a single Ru adatom on Cu(111) with Mg in a quarter of its top layer / transition-state theory on RPBE with r²SCAN+rVV10's prefactor (remark: not checked against measurements; functionals disagree on its spin; the added element's arrangement is assumed; the prefactor is assumed, and may be tenfold off) / Γex per path for adatom exchange with a surface atom at 25 °C 100 s⁻¹ / Γex per path for adatom exchange with a surface atom at 100 °C 13000 s⁻¹ / Γex per path for adatom exchange with a surface atom at 250 °C 3.4e+06 s⁻¹ / Γex per path for adatom exchange with a surface atom at 400 °C 7.3e+07 s⁻¹